The reaction O-H* + MoO2Br2 → O-MoO2Br* + HBr at a full inhibitor layer of acetic acid (bound by AcOH + OH* → C2H3O2* + H2O; 3.4 per nm²), less one molecule per cell, on amorphous SiO2 with 4.1×10¹⁴ OH/cm² (1.45 nm² cell, gas at 10 Pa) was studied in transition-state theory on HSE06-D3(BJ)//r2SCAN+rVV10 (remark: not checked against measurements; one patch of a glass that a learned potential made; the slab has a lower form; with estimated vibrations), where its Arrhenius activation energy referenced to the adsorbed state at 400 °C equals 0.94 eV, its decadic logarithm of the rate coefficient in s⁻¹ for reaction out of the adsorbed state at 400 °C equals 6.2, its base-10 logarithm of the reverse rate coefficient in s⁻¹ at 400 °C equals 9.3, its Arrhenius activation energy for desorption of the gaseous product at 400 °C equals 0.29 eV, its log10(k_des/s⁻¹) of the gaseous product at 400 °C equals 12.5 and its log10 of the probability of reaction per gas-surface collision at 400 °C equals -4.7.